Computed values

AlB2-type niobium diboride, (10-11) top surface, current along [-12-10], single crystal with fully diffuse surfaces by r2SCAN + a Boltzmann size-effect model (remark: not checked against measurements; its bulk resistivity comes from a calculation that missed its lab check) -> resistivity of a 5 nm wide square wire at 295 K 22.0 μΩ·cm, resistivity of a 10 nm wide square wire at 295 K 15.8 μΩ·cm, resistivity of a 20 nm wide square wire at 295 K 12.7 μΩ·cm
alpha-ThSi2-type lanthanum disilicide, (101) top surface, current along [010], single crystal with fully diffuse surfaces by r2SCAN + a Boltzmann size-effect model (remark: not checked against measurements; its bulk resistivity comes from a calculation that missed its lab check) -> resistivity of a 5 nm wide square wire at 295 K 45.2 μΩ·cm, resistivity of a 10 nm wide square wire at 295 K 33.8 μΩ·cm, resistivity of a 20 nm wide square wire at 295 K 27.8 μΩ·cm
Cu$_3$Sn (P6$_3$/mmc, hexagonal), (0001) top surface, current along [11-20], single crystal with fully diffuse surfaces by r2SCAN + a Boltzmann size-effect model (remark: not checked against measurements; its bulk resistivity comes from a calculation that missed its lab check) -> resistivity of a 5 nm wide square wire at 295 K 23.0 μΩ·cm, resistivity of a 10 nm wide square wire at 295 K 15.5 μΩ·cm, resistivity of a 20 nm wide square wire at 295 K 11.6 μΩ·cm
PtPb (P63/mmc), averaged over orientations, single crystal with fully diffuse surfaces by PBEsol + a Boltzmann size-effect model (remark: not checked against measurements; its bulk resistivity comes from a calculation that missed its lab check) -> resistivity of a 5 nm wide square wire at 295 K 41.1 μΩ·cm, resistivity of a 10 nm wide square wire at 295 K 29.1 μΩ·cm, resistivity of a 20 nm wide square wire at 295 K 23.1 μΩ·cm, resistivity of a 50 nm wide square wire at 295 K 19.7 μΩ·cm
orthorhombic molybdenum monoboride, averaged over orientations, single crystal with fully diffuse surfaces by r2SCAN + SOC + a Boltzmann size-effect model (remark: not checked against measurements; its bulk resistivity comes from a calculation that missed its lab check) -> resistivity of a 5 nm wide square wire at 295 K 28.7 μΩ·cm, resistivity of a 10 nm wide square wire at 295 K 20.8 μΩ·cm, resistivity of a 20 nm wide square wire at 295 K 16.8 μΩ·cm, resistivity of a 50 nm wide square wire at 295 K 14.6 μΩ·cm
Ru$_2$Si (Pnma, orthorhombic), (011) top surface, current along [100], single crystal with fully diffuse surfaces by r2SCAN + a Boltzmann size-effect model (remark: not checked against measurements; its bulk resistivity comes from a calculation that missed its lab check) -> resistivity of a 5 nm wide square wire at 295 K 93.4 μΩ·cm, resistivity of a 10 nm wide square wire at 295 K 74.7 μΩ·cm, resistivity of a 20 nm wide square wire at 295 K 65.6 μΩ·cm
C49 zirconium disilicide, averaged over orientations, single crystal with fully diffuse surfaces by r2SCAN + a Boltzmann size-effect model (remark: not checked against measurements; its bulk resistivity comes from a calculation that missed its lab check) -> resistivity of a 5 nm wide square wire at 295 K 76.4 μΩ·cm, resistivity of a 10 nm wide square wire at 295 K 48.1 μΩ·cm, resistivity of a 20 nm wide square wire at 295 K 33.7 μΩ·cm, resistivity of a 50 nm wide square wire at 295 K 25.1 μΩ·cm
C40 niobium disilicide, averaged over orientations, single crystal with fully diffuse surfaces by PBEsol + a Boltzmann size-effect model (remark: not checked against measurements; its bulk resistivity comes from a calculation that missed its lab check) -> resistivity of a 5 nm wide square wire at 295 K 75.2 μΩ·cm, resistivity of a 10 nm wide square wire at 295 K 54.6 μΩ·cm, resistivity of a 20 nm wide square wire at 295 K 44.2 μΩ·cm, resistivity of a 50 nm wide square wire at 295 K 38.1 μΩ·cm
stage-1 LiC$_6$, (10-11) top surface, current along [-12-10], single crystal with fully diffuse surfaces by r2SCAN + a Boltzmann size-effect model (remark: not checked against measurements; its bulk resistivity comes from a calculation that missed its lab check) -> resistivity of a 5 nm wide square wire at 295 K 16.5 μΩ·cm, resistivity of a 10 nm wide square wire at 295 K 9.51 μΩ·cm, resistivity of a 20 nm wide square wire at 295 K 5.93 μΩ·cm
tetragonal YC2 (I4/mmm), averaged over orientations, single crystal with fully diffuse surfaces by PBEsol + a Boltzmann size-effect model (remark: not checked against measurements; its bulk resistivity comes from a calculation that missed its lab check) -> resistivity of a 5 nm wide square wire at 295 K 33.2 μΩ·cm, resistivity of a 10 nm wide square wire at 295 K 22.9 μΩ·cm, resistivity of a 20 nm wide square wire at 295 K 17.7 μΩ·cm, resistivity of a 50 nm wide square wire at 295 K 14.8 μΩ·cm
B2 ScAl (Pm$\bar{3}$m, cubic), (111) top surface, current along [10-1], single crystal with fully diffuse surfaces by r2SCAN + a Boltzmann size-effect model (remark: not checked against measurements; its bulk resistivity comes from a calculation that missed its lab check) -> resistivity of a 5 nm wide square wire at 295 K 49.6 μΩ·cm, resistivity of a 10 nm wide square wire at 295 K 32.2 μΩ·cm, resistivity of a 20 nm wide square wire at 295 K 23.1 μΩ·cm
TiRe (Pm-3m), averaged over orientations, single crystal with fully diffuse surfaces by r2SCAN + SOC + a Boltzmann size-effect model (remark: not checked against measurements; its bulk resistivity comes from a calculation that missed its lab check) -> resistivity of a 5 nm wide square wire at 295 K 19.7 μΩ·cm, resistivity of a 10 nm wide square wire at 295 K 13.2 μΩ·cm, resistivity of a 20 nm wide square wire at 295 K 9.89 μΩ·cm, resistivity of a 50 nm wide square wire at 295 K 7.99 μΩ·cm
MgAlSi (Pnma, orthorhombic), (101) top surface, current in that plane and perpendicular to [010], single crystal with fully diffuse surfaces by r2SCAN + a Boltzmann size-effect model (remark: not checked against measurements; its bulk resistivity comes from a calculation that missed its lab check) -> resistivity of a 5 nm wide square wire at 295 K 73.5 μΩ·cm, resistivity of a 10 nm wide square wire at 295 K 46.9 μΩ·cm, resistivity of a 20 nm wide square wire at 295 K 33.3 μΩ·cm
half-Heusler MgNiSb, (111) top surface, current along [10-1], single crystal with fully diffuse surfaces by r2SCAN + a Boltzmann size-effect model (remark: not checked against measurements; its bulk resistivity comes from a calculation that missed its lab check) -> resistivity of a 5 nm wide square wire at 295 K 32.0 μΩ·cm, resistivity of a 10 nm wide square wire at 295 K 20.0 μΩ·cm, resistivity of a 20 nm wide square wire at 295 K 14.0 μΩ·cm
YPd2Si2 (I4/mmm), averaged over orientations, single crystal with fully diffuse surfaces by r2SCAN + a Boltzmann size-effect model (remark: not checked against measurements; its bulk resistivity comes from a calculation that missed its lab check) -> resistivity of a 5 nm wide square wire at 295 K 42.1 μΩ·cm, resistivity of a 10 nm wide square wire at 295 K 29.2 μΩ·cm, resistivity of a 20 nm wide square wire at 295 K 22.7 μΩ·cm, resistivity of a 50 nm wide square wire at 295 K 18.9 μΩ·cm
LuNi$_4$B (P6/mmm, hexagonal), (11-20) top surface, current in that plane and perpendicular to [0001], single crystal with fully diffuse surfaces by r2SCAN + a Boltzmann size-effect model (remark: not checked against measurements; its bulk resistivity comes from a calculation that missed its lab check) -> resistivity of a 5 nm wide square wire at 295 K 71.6 μΩ·cm, resistivity of a 10 nm wide square wire at 295 K 48.6 μΩ·cm, resistivity of a 20 nm wide square wire at 295 K 36.9 μΩ·cm
CaPd5 (P6/mmm), averaged over orientations, single crystal with fully diffuse surfaces by r2SCAN + SOC + a Boltzmann size-effect model (remark: not checked against measurements; its bulk resistivity comes from a calculation that missed its lab check) -> resistivity of a 5 nm wide square wire at 295 K 43.8 μΩ·cm, resistivity of a 10 nm wide square wire at 295 K 32.5 μΩ·cm, resistivity of a 20 nm wide square wire at 295 K 26.9 μΩ·cm, resistivity of a 50 nm wide square wire at 295 K 23.6 μΩ·cm
NaTl-type lithium aluminide, (110) top surface, current in that plane and perpendicular to [1-10], single crystal with fully diffuse surfaces by r2SCAN + a Boltzmann size-effect model (remark: not checked against measurements; its bulk resistivity comes from a calculation that missed its lab check) -> resistivity of a 5 nm wide square wire at 295 K 127 μΩ·cm, resistivity of a 10 nm wide square wire at 295 K 84.5 μΩ·cm, resistivity of a 20 nm wide square wire at 295 K 61.9 μΩ·cm
B20 rhodium monosilicide (P2$_1$3, cubic), (111) top surface, current along [10-1], single crystal with fully diffuse surfaces by r2SCAN + a Boltzmann size-effect model (remark: not checked against measurements; its bulk resistivity comes from a calculation that missed its lab check; leaves out conduction by topological surface states) -> resistivity of a 5 nm wide square wire at 295 K 232 μΩ·cm, resistivity of a 10 nm wide square wire at 295 K 150 μΩ·cm, resistivity of a 20 nm wide square wire at 295 K 107 μΩ·cm
tantalum heminitride (Ta$_2$N) (P$\bar{3}$m1, trigonal), averaged over orientations, single crystal with fully diffuse surfaces by PBEsol + a Boltzmann size-effect model (remark: not checked against measurements; its bulk resistivity comes from a calculation that missed its lab check) -> resistivity of a 5 nm wide square wire at 295 K 35.3 μΩ·cm, resistivity of a 10 nm wide square wire at 295 K 24.8 μΩ·cm, resistivity of a 20 nm wide square wire at 295 K 19.5 μΩ·cm, resistivity of a 50 nm wide square wire at 295 K 16.6 μΩ·cm
MgIn (P4/mmm, tetragonal), (110) top surface, current along [001], single crystal with fully diffuse surfaces by r2SCAN + a Boltzmann size-effect model (remark: not checked against measurements; its bulk resistivity comes from a calculation that missed its lab check) -> resistivity of a 5 nm wide square wire at 295 K 24.7 μΩ·cm, resistivity of a 10 nm wide square wire at 295 K 15.0 μΩ·cm, resistivity of a 20 nm wide square wire at 295 K 10.2 μΩ·cm
rock-salt LuS (Fm-3m), (110) top surface, current in that plane and perpendicular to [1-10], single crystal with fully diffuse surfaces by r2SCAN + a Boltzmann size-effect model (remark: not checked against measurements; its bulk resistivity comes from a calculation that missed its lab check; the phonons aren't converged) -> resistivity of a 5 nm wide square wire at 295 K 38.9 μΩ·cm, resistivity of a 10 nm wide square wire at 295 K 32.4 μΩ·cm, resistivity of a 20 nm wide square wire at 295 K 29.2 μΩ·cm
Ni$_2$In$_3$ (P$\bar{3}$m1, trigonal), (0001) top surface, current along [11-20], single crystal with fully diffuse surfaces by r2SCAN + a Boltzmann size-effect model (remark: not checked against measurements; its bulk resistivity comes from a calculation that missed its lab check) -> resistivity of a 5 nm wide square wire at 295 K 31.2 μΩ·cm, resistivity of a 10 nm wide square wire at 295 K 18.8 μΩ·cm, resistivity of a 20 nm wide square wire at 295 K 12.4 μΩ·cm
LiIrIn$_2$ (Fm$\bar{3}$m, cubic), (001) top surface, current along [110], single crystal with fully diffuse surfaces by r2SCAN + a Boltzmann size-effect model (remark: not checked against measurements; its bulk resistivity comes from a calculation that missed its lab check) -> resistivity of a 5 nm wide square wire at 295 K 28.5 μΩ·cm, resistivity of a 10 nm wide square wire at 295 K 18.5 μΩ·cm, resistivity of a 20 nm wide square wire at 295 K 13.5 μΩ·cm
L21 Ni$_2$TaAl, (110) top surface, current in that plane and perpendicular to [1-10], single crystal with fully diffuse surfaces by RPBE + a Boltzmann size-effect model (remark: not checked against measurements; its bulk resistivity comes from a calculation that missed its lab check; the lattice has imaginary phonons at 295 K in one or more functionals) -> resistivity of a 5 nm wide square wire at 295 K 78.5 μΩ·cm, resistivity of a 10 nm wide square wire at 295 K 70.1 μΩ·cm, resistivity of a 20 nm wide square wire at 295 K 66.0 μΩ·cm
CrB-type scandium monosilicide, (110) top surface, current along [001], single crystal with fully diffuse surfaces by r2SCAN + a Boltzmann size-effect model (remark: not checked against measurements; its bulk resistivity comes from a calculation that missed its lab check) -> resistivity of a 5 nm wide square wire at 295 K 16.4 μΩ·cm, resistivity of a 10 nm wide square wire at 295 K 12.6 μΩ·cm, resistivity of a 20 nm wide square wire at 295 K 10.6 μΩ·cm
FeB-type hafnium monosilicide, (100) top surface, current along [010], single crystal with fully diffuse surfaces by r2SCAN + a Boltzmann size-effect model (remark: not checked against measurements; its bulk resistivity comes from a calculation that missed its lab check) -> resistivity of a 5 nm wide square wire at 295 K 70.4 μΩ·cm, resistivity of a 10 nm wide square wire at 295 K 44.1 μΩ·cm, resistivity of a 20 nm wide square wire at 295 K 30.4 μΩ·cm
D022 tantalum trialuminide, averaged over orientations, single crystal with fully diffuse surfaces, D022 structure by r2SCAN + a Boltzmann size-effect model (remark: not checked against measurements; its bulk resistivity comes from a calculation that missed its lab check) -> resistivity of a 5 nm wide square wire at 295 K 151 μΩ·cm, resistivity of a 10 nm wide square wire at 295 K 89.9 μΩ·cm, resistivity of a 20 nm wide square wire at 295 K 57.9 μΩ·cm, resistivity of a 50 nm wide square wire at 295 K 37.4 μΩ·cm
PdAl2 (Fm-3m), averaged over orientations, single crystal with fully diffuse surfaces by r2SCAN + SOC + a Boltzmann size-effect model (remark: not checked against measurements; its bulk resistivity comes from a calculation that missed its lab check) -> resistivity of a 5 nm wide square wire at 295 K 21.7 μΩ·cm, resistivity of a 10 nm wide square wire at 295 K 14.0 μΩ·cm, resistivity of a 20 nm wide square wire at 295 K 10.0 μΩ·cm, resistivity of a 50 nm wide square wire at 295 K 7.74 μΩ·cm
CaNi$_2$Ge$_2$ (I4/mmm, tetragonal), (001) top surface, current along [100], single crystal with fully diffuse surfaces by r2SCAN + a Boltzmann size-effect model (remark: not checked against measurements; its bulk resistivity comes from a calculation that missed its lab check) -> resistivity of a 5 nm wide square wire at 295 K 36.9 μΩ·cm, resistivity of a 10 nm wide square wire at 295 K 28.1 μΩ·cm, resistivity of a 20 nm wide square wire at 295 K 23.6 μΩ·cm
NbAu$_2$ (P6/mmm, hexagonal), (10-10) top surface, current in that plane and perpendicular to [0001], single crystal with fully diffuse surfaces by PBEsol + a Boltzmann size-effect model (remark: not checked against measurements; its bulk resistivity comes from a calculation that missed its lab check; the phonons aren't converged; the lattice has imaginary phonons at 295 K in one or more functionals) -> resistivity of a 5 nm wide square wire at 295 K 74.1 μΩ·cm, resistivity of a 10 nm wide square wire at 295 K 49.7 μΩ·cm, resistivity of a 20 nm wide square wire at 295 K 36.8 μΩ·cm
Ca2MgPt2 (Immm), (010) top surface, current along [100], single crystal with fully diffuse surfaces by r2SCAN + a Boltzmann size-effect model (remark: not checked against measurements; its bulk resistivity comes from a calculation that missed its lab check) -> resistivity of a 5 nm wide square wire at 295 K 29.0 μΩ·cm, resistivity of a 10 nm wide square wire at 295 K 18.5 μΩ·cm, resistivity of a 20 nm wide square wire at 295 K 13.1 μΩ·cm